According to DFT-PBEsol, the Σ3 (112)[1-10] symmetric tilt grain boundary in rock-salt HfN (remark: not checked against measurements) has a work of separation of 3.46 J/m².

At the RPBE//rev-vdW-DF2 level, the reaction Co(Cp)* + H* → Co* + CpH* on Al/Co-terminated CoAl(110) (remark: may include the slab's own magnetism; the saddle is only one stage's, and another may be higher; the barrier may be too low, as DFT didn't follow the whole path; DFT didn't follow the whole path) shows an activation barrier from the separately adsorbed reactants of 2.18 eV.